At the RPBE//rev-vdW-DF2 level, the reaction HCOOH* + Cl* → HCOO* + HCl* on the Mo(110) surface (remark: not checked against measurements) shows a reaction energy with each species adsorbed separately of 1.20 eV.
According to DD-PBE0 on HSE06 geometries, a substitutional carbon impurity at the oxygen site (CO) in alpha-quartz silica (No. 154) (charge -1, spin 1/2, about C1 symmetry, nucleus: Si with 3 O at 1.65 to 1.66 Å and 1 C at 1.74 Å, 1.74 Å from the atom with the most spin) has a net unpaired spin inside the atomic Voronoi polyhedron of 0.041 electrons.
At the DFT-PBEsol level, yttrium-doped zinc blende Al0.83Sc0.17N, 4.17 at.% on the cation sublattice (zero pressure, one Al38Sc8Y2N48 SQS) (remark: the same calculation in HSE06 missed its lab check) shows a calculated bandgap (counting any defect levels) of 2.72 eV.
According to TASK, antimony replacing a dangling-bond silicon atom back-bonded to three carbon atoms close to the interface of SiO2 with the polar surfaces of 4H-SiC (0.8 Å deep in 4H-SiC, interface 1, Si-face (0001) 4H-SiC/SiO2) (remark: one site in one model; one charge is only metastable; the same calculation in HSE06 missed its lab check) has a position of the +2/+1 charge transition level relative to the valence-band maximum of 4H-SiC of -0.71 eV.
According to PBEsol ΔSCF on r²SCAN+rVV10 geometries, a surface Co atom (bonded to 9 Co, and to S of the adsorbate; 0.1 Å above the adsorbate-free surface's top heavy atom; one of 2 alike) beside the adsorbed product of the step EtSH → SEt* + H* (EtSH dissociates at a bond to H) on uncovered (0001) face of cobalt (areal coverage of 1.19 per square nanometer) (remark: its lab check passed, but had no case like this; its calibration, in a metal, may not carry over; the product may have lower forms; about the mean of a spin-split line) has a Co 2p3/2 binding energy (referenced to the Fermi level, calibrated to one measured line) of 778.18 eV.
At the BEEF-vdW on rescaled rev-vdW-DF2 geometries level, one W atom replacing one Si atom 1.5 Å under the Si-terminated (011) face of IrSi (shortest axis b, longest axis c) (remark: the same calculation in rev-vdW-DF2 missed its lab check on pure metals; a whole plane shifted sideways, so it may depend on the slab's size) shows an energy to replace one silicon atom with tungsten using the elemental solids as reservoirs of 2.21 eV.
According to DFT-r2SCAN, Al0.67Sc0.33N in the flat-layer P6_3/mmc-type hexagonal structure (planarity imposed), cation sites 18.8% occupied by Ge and 6.25% vacant for charge neutrality (zero pressure, one Al20Sc16Ge9N48 SQS) (remark: not checked against measurements) has a unit-cell dimension a of 3.446 angstrom and a c-axis lattice parameter of 4.350 angstrom.
According to DFT-r2SCAN, a-HfO2/a-Al2O3 interface with a nearby oxygen vacancy (0.9 Å into the amorphous Al2O3 from interface 1, total charge 0, reaction: the O vacancy + H2 → 2 H on its cations) (remark: one path at one site in one model; not checked against measurements) has a forward activation energy of 0.15 eV.
According to HISS, regular Al-O bond near the a-Al2O3/a-InGa3Zn2O8 interface (1.9 Å into the amorphous Al2O3 from interface 1, total charge 0, reaction: Al-O + H2 → Al-H + H-O) (remark: one path at one site in one model; not checked against measurements) has a forward activation energy of 0.90 eV, an activation energy for the reverse reaction, E_a,r of 0.13 eV and a reaction energy (negative = exothermic) of 0.77 eV.
According to HSE06-D3//r²SCAN+rVV10, SF4 adsorbed on the hydroxylated monoclinic HfO2 (-111) surface (2.3 terminal OH/nm² and 2.3 bridging OH/nm²) (molecular adsorption, coverage 0.76 nm⁻²) (remark: not checked against measurements; partly dissociated, with a bond stretched by over 18%; at best metastable, as a reacted form is lower in r2SCAN+rVV10) has an electronic adsorption energy ΔE_ads, exothermic negative of -1.09 eV.
At the r²SCAN on HSE06 geometries level, a titanium interstitial (Ti(i)) in beta-silicon nitride (No. 176) (charge +2, spin 1, about S6 symmetry, nucleus: Si with 4 N at 1.72 to 1.78 Å, 3.47 Å from the atom with the most spin, mean of 6 alike) shows a net unpaired spin inside the atomic Voronoi polyhedron of 0.003 electrons.
At the DFT-HSE06 level, an O vacancy in a stack of amorphous HfO2 between TaN(001) electrodes with 4.8 more O per nm² (5.7 Å from the electrode's outer plane at interface 1, in the amorphous HfO2, at a site bonded to 3 Hf, 8.0×10¹³ per cm²) (remark: one site in one model; only metastable here) shows a defect charge state in electronic equilibrium with the electrode of 1 e, a Bader electrons gained by the electrode from the defect of 0.52 and a shortest Hf-Hf distance across the vacancy of 3.61 angstrom.
According to HSE06 on r²SCAN geometries, an O atom (bonded to 2 Ga and 2 Zn; 3.95 Å from the defect) at interstitial H (charge -1; as H on metal; nearest metals Zn at 1.7 Å, Ga at 1.8 Å, Ga at 3.0 Å, Zn at 3.3 Å and Ga at 3.3 Å) in amorphous InGaZnO4 generated with a cooling rate of 3 K/ps (remark: such values missed their lab check; a learned potential made the glass; usually not the lowest form at this charge; includes a lasting rearrangement of the glass) has a ¹⁷O quadrupolar coupling constant C_Q of 4.61 MHz.
At the rev-vdW-DF2 on r²SCAN+rVV10 geometries level, one Na atom on free-standing monolayer 1H-WS2 with two S vacancies, one in each face and as close as they can be (remark: not checked against measurements) shows an energy barrier for passing through the monolayer from the landing site of 7.37 eV.
According to CCSD(T)//ωB97X-D3(BJ), the gas-phase dissociative electron attachment e⁻ + Ta(NEt)H3 → Ta(NEt)H2 + H⁻ (remark: not checked against measurements) has a thermodynamic energy threshold E_thr at 0 K of 2.71 eV.
According to DFT-r2SCAN, N_O in amorphous In-Ga oxide (In:Ga = 2:1) (parent site O, CN = 3: Ga (1.83 Å), In (2.11 Å), In (2.19 Å)) (remark: a learned potential made the glass; not checked against measurements, and a related check on crystals missed; the RPA puts such levels lower in energy; one site in one model) has a (1+/1-) CTL below the CBM of 0.48 eV.